First-principles data

1. monoclinic MoTaTi in C2/m, (201̄) slab: RPA, on RPBE's structures E_ads^RPA(CO) -2.21 eV